Sn on Hf's site in monoclinic HfO2 in P21/c was studied in HSE06, where its distance from the Sn atom to its nearest neighbour, O (charge 0) equals 2.03 Å, its displacement of the Sn atom from the lattice site (charge 0) equals 0.05 Å, its distance from the Sn atom to its nearest neighbour, O (charge -2) equals 2.13 Å and its displacement of the Sn atom from the lattice site (charge -2) equals 0.13 Å.
Within r2SCAN, a tin-on-tantalum substitution in ferroelectric lithium metatantalate in R3c, No. 161 is found to have a distance from the Sn atom to its nearest neighbour, O (charge +1) of 1.99 Å and a displacement of the Sn atom from the lattice site (charge +1) of 0.12 Å.